Simulation summary

1. Rb2AsPS4 (P1): optPBE-vdW electron effective mass 1.17 m_e
2. Cs3TeO3F3 (R3): MS0 electron effective mass 0.75 m_e
3. Hf2N2Se (P63/mmc): TASK electron effective mass 0.42 m_e
4. Ca2PtSe (R-3m): DFT-PBEsol electron effective mass 0.17 m_e
5. CsKNa2Te2 (P4mm): DFT-PBEsol electron effective mass 0.22 m_e
6. LiBC4As4 (P-43m): hybrid DFT (HSE06) electron effective mass 6.31 m_e
7. GePb2SiC3Sn (P1): hybrid DFT (HSE06) electron effective mass 0.13 m_e
8. Zn3CdAl4As4O4 (P1): DFT-PBEsol electron effective mass 0.10 m_e
9. ordered Ge0.2Si0.8C (I-4): DFT (r2SCAN) (remark: doubtful) electron effective mass 0.29 m_e
10. Sr2SF2 (P-3m1): DFT (r2SCAN) electron effective mass 0.53 m_e
11. K4HgSb2 (R-3m): AK13 (remark: doubtful) electron effective mass 1.59 m_e
12. K3TaS2Se2 (Fmm2): r2SCAN+D3(BJ) electron effective mass 1.15 m_e